one copper atom on free-standing monolayer 1H-WSe₂ with oxygen in place of one selenium of the upper face, as adsorbed, incident from above; r2SCAN+rVV10 (remark: this method missed its lab check); z coordinate relative to the sheet's mid-plane: 2.71 Å
single Ne atom on freestanding 1L h-BN with one V_N defect, the relaxed defect's two sides differ, and one is called the upper, in its physisorption well on the upper side; r2SCAN+rVV10; height above the sheet's mid-plane: 2.79 Å; lateral distance from the defect center: 2.69 Å; Bader charge on Ne: -0.01 e; smallest separation between the guest neon and any boron atom of the host sheet: 3.28 Å; smallest separation between the guest neon and any nitrogen atom of the host sheet: 3.23 Å; largest sheet-atom displacement: 0.01 Å
1T-HfSe₂ monolayer, free-standing, with one top-side Se point vacancy and one Bi atom, as adsorbed, incident from above; r2SCAN+rVV10 (remark: this method missed its lab check); z coordinate relative to the sheet's mid-plane: 2.13 Å
Al adatom on a free-standing InSe monolayer containing a single top-layer Se vacancy, at the energy maximum along the penetration reaction coordinate; r2SCAN+rVV10; z coordinate relative to the sheet's mid-plane: -1.74 Å; Bader charge of Al: 1.30 e; Hirshfeld spin moment of Al: 0.02 Bohr magnetons; total spin magnetic moment: 1 Bohr magnetons; d_min(Al–Se): 2.38 Å; d_min(Al–In): 2.73 Å